First-principles data

crystal	symmetry	functional	result
HfSn3	Pm-3m	DFT (r2SCAN)	volume per atom 23.8 Å3/atom
Cr9Cd3AsS15	Pm	hybrid DFT (HSE06)	theoretical smallest valence-to-conduction band separation at the same k-point 0.72 eV